Computed values

TiMo2CN2 (P3m1) was studied in r2SCAN, where its lowest zone-center optical phonon frequency (negative if imaginary) equals 157.1 cm⁻¹.

Within SOGGA, CdSiN2 (I-42d) (+2.4% biaxial strain in the (001) plane, other dimensions held) is found to have a strain energy E$_{s}$ of 16.67 meV atom⁻¹ and a direction-averaged in-plane stress σ$_{ip}$ (positive for tension) of 9.189 GPa.

MgVI4 (R-3m) (+1.2% uniaxial strain along [11-20]) was studied in r2SCAN+D3(BJ), where its lattice parameter c equals 40.84 Å, its volumetric mass density equals 4.804 g/cm³, its mean nearest-neighbor separation equals 2.877 Å, its shortest center-to-vertex distance in the Mg coordination polyhedron equals 2.902 Å, its maximum distance from Mg to its first-shell neighbors equals 2.921 Å and its mean transverse strain ε$_{trans}$ equals -0.280 %.

Li2HgSiSSe3 (Cm) was studied in HSE06 (remark: without LO-TO splitting), where its ω$_{max}$(Γ) equals 503 cm⁻¹.

Within HSE06, BaScPd$_{2}$Ga$_{2}$ (P$\bar{3}$m1) is found to have a lowest zone-center optical phonon frequency (negative if imaginary) of 52.85 cm⁻¹.

monoclinic AlNbO4 (C2/m) was studied in HSE06, where its calculated bandgap equals 5.12 eV.

K$_{2}$HgSnSe$_{4}$ (I$\bar{4}$2m) was studied in r2SCAN, where its lowest zone-center optical phonon frequency (negative if imaginary) equals 35.99 cm⁻¹, its mean clamped-ion dielectric constant equals 5.741 and its zero-frequency electronic refractive index (directional average) equals 2.396.

Pb$_{4}$SnS$_{3}$Se$_{2}$ (Imm2) was studied in evGW@r2SCAN, where its calculated smallest valence-to-conduction band gap at the same k-point equals 0.295 eV.

Within r2SCAN, L12 ZrRh$_{3}$ (Pm$\bar{3}$m) ((111) plane strained biaxially by +3.6%, remaining dimensions unchanged) is found to have a density of electronic states g(E) within roughly 0.2 eV on either side of the Fermi level of 0.904 states/eV per atom, an average electron speed at the Fermi level of 4.288 10⁵ m/s, a strain energy E$_{s}$ of 61.08 meV atom⁻¹ and a direction-averaged in-plane stress σ$_{ip}$ (positive for tension) of 16.17 GPa.

Within LDA, HgMg3SeTe3 (P3m1) (remark: without LO-TO splitting) is found to have an ω$_{max}$(Γ) of 305 cm⁻¹.

Within r2SCAN+D3(BJ), SO2Cl2 (Fdd2) (at 4 GPa) (remark: without LO-TO splitting) is found to have an ω$_{max}$(Γ) of 1430 cm⁻¹.

Within PBEsol, Cu2Ba2STeSe (Cm, no. 8) (remark: without LO-TO splitting) is found to have an ω$_{max}$(Γ) of 272 cm⁻¹.

Cu$_{2}$PbSeTe$_{2}$ (Cmc2$_{1}$) was studied in BEEF-vdW, where its calculated bandgap equals 0.00 eV.

Within AM05, ordered PbHgS$_{1.5}$Se$_{0.5}$ (R$\bar{3}$m) (remark: doubtful: it includes the strain energy of another functional's geometry) is found to have an E$_{form}$ of -0.23 eV per atom.

Within PBEsol, Ir$_{3}$Si$_{2}$ (C2/m) is found to have a calculated bandgap of 0.00 eV.

Within HISS, Zr2CAs (P63/mmc) (on the lattice of Ti2CAs) is found to have a calculated bandgap of 0.00 eV.